First-principles data

| Crystal | Space group | Case | Theory | Remark | Result |
|---|---|---|---|---|---|
| Ru(0001), with a quarter layer of O in hcp hollows (2×2) | - | C atom (bonded to H and 2 C, and to O of the surface) of intact adsorbed benzaldehyde, coverage 0.99 per nm² | r2SCAN ΔSCF on r2SCAN+rVV10 geometries | not checked against measurements; a bond of the surface opens | core-level C 1s binding-energy shift (relative to C bonded to H and 2 C in gaseous benzaldehyde, 1.39 and 1.39 Å from its heavy neighbours, after adding the adsorbate-free surface's work function) 0.24 eV; initial-state part of the C 1s shift (relative to C bonded to H and 2 C in gaseous benzaldehyde, 1.39 and 1.39 Å from its heavy neighbours, after adding the adsorbate-free surface's work function) 2.31 eV; final-state (screening) part of the C 1s shift (relative to C bonded to H and 2 C in gaseous benzaldehyde, 1.39 and 1.39 Å from its heavy neighbours, after adding the adsorbate-free surface's work function) -2.07 eV |
| amorphous Al2O3 with 7.2 OH per nm² | - | C atom (in C3H7Cl2Si; bonded to 3 H and C) of reacted Si(nPr)Cl3 (split into C3H7Cl2Si (on O) and Cl (with no bond to the surface)), coverage 0.90 per nm² | HSE06 ΔSCF on r2SCAN+rVV10 geometries | not checked against measurements; one small patch, and a learned potential made the glass; the surface is metastable, as it has a lower form; other products may be lower | core-level C 1s binding-energy shift (relative to C bonded to 3 H and C in gaseous Si(nPr)Cl3) -0.93 eV |
| Si(100)-(2×1) with every dimer capped by one OH and one H, the OH groups aligned on one side of the row | - | C atom (in CO2; bonded to 2 O, and to Si of the surface) of reacted CO2 (inserted into a surface Si-Si bond), coverage 0.85 per nm² | HSE06 ΔSCF on r2SCAN+rVV10 geometries | not checked against measurements; other products may be lower; less sure, as electrons probably drifted into a level that the hole pulls down | ΔE_B(C 1s) relative to C bound to 2 O in CO₂(g) -5.69 eV |
| SiO₂(101) (α-cristobalite, single SiOH: 4.9 nm⁻²) | - | C atom (in C8H21HfO4; bonded to 2 H, O and C; C-O 1.42 Å, C-C 1.51 Å; one of 3 alike) of reacted Hf(OEt)4 (turned into C8H21HfO4 (with H from the slab, on O)), coverage 0.61 per nm² | r2SCAN ΔSCF on r2SCAN+rVV10 geometries | not checked against measurements; other products may be lower | core-level C 1s binding-energy shift (relative to C bonded to 2 H, O and C in gaseous Hf(OEt)4) -0.46 eV; initial-state part of the C 1s shift (relative to C bonded to 2 H, O and C in gaseous Hf(OEt)4) 0.27 eV; final-state (screening) part of the C 1s shift (relative to C bonded to 2 H, O and C in gaseous Hf(OEt)4) -0.73 eV |
| clean NiSi(010) surface (indexed in Pnma with b as the shortest axis) | - | C atom (bonded to H and 2 O, and to Si of the surface) of intact adsorbed HCOOH, coverage 0.89 per nm² | r2SCAN ΔSCF on r2SCAN+rVV10 geometries | not checked against measurements; the thin slab distorts; the surface is metastable, as it has a lower form | work-function-corrected C 1s binding-energy shift (φ of the adsorbate-free surface added) relative to C coordinated by H and 2 O in the free HCOOH molecule -4.25 eV; initial-state part of the C 1s shift (relative to C bonded to H and 2 O in gaseous HCOOH, after adding the adsorbate-free surface's work function) -0.31 eV; final-state (screening) part of the C 1s shift (relative to C bonded to H and 2 O in gaseous HCOOH, after adding the adsorbate-free surface's work function) -3.94 eV |
| C | Fd3̄m | Li on a lattice site, charge -3, atom: C with 3 C at 1.48 Å and 1 Li at 1.73 Å, 1.7 Å from the defect | PBEsol ΔSCF on r2SCAN geometries | such values missed their lab check | C 1s BE shift vs. pristine crystal -5.71 eV |
| pristine CoSi₂(111) terminated by a complete Si–Co–Si triple layer | - | C atom (bonded to H, O and 2 C) of intact adsorbed AlMe2(OiPr), coverage 0.91 per nm² | r2SCAN ΔSCF on r2SCAN+rVV10 geometries | not checked against measurements; at best metastable, as a reacted form is lower | core-level C 1s binding-energy shift (relative to C bonded to H, O and 2 C in gaseous AlMe2(OiPr), after adding the adsorbate-free surface's work function) -0.51 eV; initial-state part of the C 1s shift (relative to C bonded to H, O and 2 C in gaseous AlMe2(OiPr), after adding the adsorbate-free surface's work function) 1.58 eV; final-state (screening) part of the C 1s shift (relative to C bonded to H, O and 2 C in gaseous AlMe2(OiPr), after adding the adsorbate-free surface's work function) -2.09 eV |
| InGaZnO₄ (amorphous, 6.9 surface OH per nm²) | - | C atom (in C11H24N3Zr; bonded to 3 H and N; one of 6 alike) of reacted ZrCp(NMe2)3 (turned into C11H24N3Zr (with H from the slab, on Ga and O)), coverage 0.86 per nm² | r2SCAN ΔSCF on r2SCAN+rVV10 geometries | not checked against measurements; one small patch, and a learned potential made the glass; the surface is metastable, as it has a lower form; other products may be lower | C 1s CLS w.r.t. C coordinated to 3 H and 1 N in the free CpZr(NMe2)3 molecule 0.38 eV; initial-state part of the C 1s shift (relative to C bonded to 3 H and N in gaseous ZrCp(NMe2)3) 1.19 eV; final-state (screening) part of the C 1s shift (relative to C bonded to 3 H and N in gaseous ZrCp(NMe2)3) -0.81 eV |